Calculated properties

crystal	space group	case	theory	remark	⁹⁹Tc nuclear quadrupole coupling constant (NQCC), eQV_zz/h [MHz]
quartz (O2Si)	#154	Tc(Si) defect, charge -1, spin 2, about C2 symmetry, nucleus: Tc with 4 O at 1.93 to 1.97 Å, part of the defect and with the most spin	PBEsol on HSE06 geometries	not checked against measurements	-52.8